At the DFT (PBE) level, Ag3PO4 in C2/c (+1% biaxial strain in the (010) plane) shows a largest P–ligand distance in the first coordination shell of 1.569 Å and an ε$_⊥$ (normal to the (010) plane) of -1.318 %.

At the DFT (PBEsol) level, ordered In$_{0.75}$Ga$_{0.25}$P in Pmmm, #47 shows a largest P–ligand distance in the first coordination shell of 2.684 Å.

At the DFT (PBEsol) level, Al$_2$In$_2$PAs$_3$ in Cm, #8 (-1.6% uniaxial strain along [010]) shows a largest P–ligand distance in the first coordination shell of 2.558 Å and an average strain perpendicular to the loading direction of 0.433 %.

According to DFT (PBE), MnPO$_4$ in Cmcm, #63 (-1% biaxial strain in the (001) plane) has a largest P–ligand distance in the first coordination shell of 1.565 Å and an ε$_⊥$ (normal to the (001) plane) of 0.772 %.

At the DFT (PBEsol) level, GaInPAs in Cm, #8 (+1.5% uniaxial strain along [010]) shows a largest P–ligand distance in the first coordination shell of 2.556 Å and an average strain perpendicular to the loading direction of -0.382 %.

At the DFT (PBEsol) level, ordered GaAs$_{0.5}$P$_{0.5}$ in Cm, #8 (-2% uniaxial strain along [001]) shows a largest P–ligand distance in the first coordination shell of 2.358 Å and an average strain perpendicular to the loading direction of 0.352 %.

At the DFT (PBEsol) level, NbTaAsP in Imm2, #44 (+1.5% biaxial strain in the (010) plane) shows a largest P–ligand distance in the first coordination shell of 2.555 Å and an ε$_⊥$ (normal to the (010) plane) of -1.387 %.

At the DFT (PBE) level, Ga6P5As in Pmm2 shows a largest P–ligand distance in the first coordination shell of 2.396 Å.